Within r2SCAN, indium sodium titanium oxide (In3Na2TiO6) [C2/m] is found to have a ΔHf of -1.61 eV atom⁻¹.
Within PBEsol, CaAuBi intermetallic [P6_3/mmc] is found to have a ΔHf of -0.66 eV atom⁻¹.
WCrCo6 intermetallic [Pmm2] was studied in r2SCAN (remark: doubtful), where its ΔHf equals 0.13 eV atom⁻¹.
Within r2SCAN, zinc gallium nitride (Zn4Ga2N) [I4_1/amd] is found to have a ΔHf of 0.20 eV atom⁻¹.
Within SOGGA, BN2Sb [P2_1/m] (remark: doubtful: it includes the strain energy of another functional's geometry) is found to have a ΔHf of 0.42 eV atom⁻¹.
S7Sn3TeW [Pm] was studied in SevenNet-0 (machine-learned potential) (remark: doubtful: it includes the strain energy of another functional's geometry), where its ΔHf equals -0.35 eV atom⁻¹.
Cu2GeTe4Zn [Ama2] was studied in LDA (remark: doubtful: it includes the strain energy of another functional's geometry), where its ΔHf equals -0.09 eV atom⁻¹.
cadmium mercury zinc selenide (CdHg3ZnSe5) [Imm2] was studied in PBEsol, where its ΔHf equals -0.35 eV atom⁻¹.
cesium sodium telluride (Cs3NaTe4) [Immm] was studied in PBEsol, where its ΔHf equals -0.78 eV atom⁻¹.
C8H14O6Te2 [P-1] was studied in r2SCAN+D3(BJ)-ATM, where its ΔHf equals -0.45 eV atom⁻¹.
nickel titanium silicide (Ni4TiSi3) [Cmm2] was studied in HSE06, where its ΔHf equals -0.43 eV atom⁻¹.
Within LDA, BaCuPb2 intermetallic [Cmcm] (remark: doubtful: it includes the strain energy of another functional's geometry) is found to have a ΔHf of -0.33 eV atom⁻¹.
BGaNSb [Cmm2] was studied in r2SCAN+D3(BJ), where its ΔHf equals 0.24 eV atom⁻¹.
Within rVV10, copper cobalt selenide (CuCoSe2) [P-4m2] (remark: not the ground state) is found to have a ΔHf of -0.05 eV atom⁻¹.
rubidium cesium arsenide (RbCs5As2) [P3m1] was studied in LDA, where its ΔHf equals -0.35 eV atom⁻¹.
As4Ga5InP2 [P3m1] was studied in PBEsol, where its ΔHf equals -0.28 eV atom⁻¹.
Mg6SSe4Te [C2/m] was studied in PBEsol, where its ΔHf equals -1.20 eV atom⁻¹.
RhPd3Cu4 [I4/mmm] was studied in MACE-MPA-0 (machine-learned potential), where its ΔHf equals -0.04 eV atom⁻¹.
scandium carbide (Sc3C2) [R-3m] was studied in MACE-MPA-0 (machine-learned potential), where its ΔHf equals -0.50 eV atom⁻¹.
Within rVV10, Al3As8B3Ga2 [P-6m2] (remark: doubtful: it includes the strain energy of another functional's geometry) is found to have a ΔHf of 0.40 eV atom⁻¹.
Sn4Ge2S3Te3 [Pm] was studied in LDA (remark: doubtful: it includes the strain energy of another functional's geometry), where its ΔHf equals -0.34 eV atom⁻¹.
yttrium iron carbide (Y2FeC) [Immm] (ferromagnetic configuration) was studied in PBEsol, where its ΔHf equals -0.24 eV atom⁻¹.
copper zinc gallium telluride (Cu2ZnGaTe4) [Aem2] was studied in MACE-MPA-0 (machine-learned potential), where its ΔHf equals -0.29 eV atom⁻¹.
Within r2SCAN+SOC, GeP2Zr6 [P-62m] is found to have a ΔHf of -1.03 eV atom⁻¹.